DFT results

Ca4IrO6 in R-3c, (11-20) surface by RPBE → DFT (RPBE) adsorption energy for H* -0.74 eV
shandite-type Pd3Tl2S2(0001) by RPBE (remark: relaxed again to a volume 10% larger than its try's) → DFT (RPBE) adsorption energy for H* 0.25 eV, *OH adsorption energy ΔE from RPBE 0.81 eV, difference in adsorption energy (H minus OH) calculated with the RPBE functional -0.56 eV